First-principles data

| Crystal | Symmetry | Case | Theory | Result |
|---|---|---|---|---|
| Fe4NiPd2Pt2 | - | slab model of the (100) surface, thickness ≈ 11 Å, indices referred to the ordered cell, Ag substituted for the outermost Pd | HSE06 | work function 4.11 eV |
| HfTaS2Se2 | P3m1 | - | r2SCAN+D3(BJ) | density of states N(E) averaged over approximately EF ± 0.4 eV 0.336 states/eV per atom |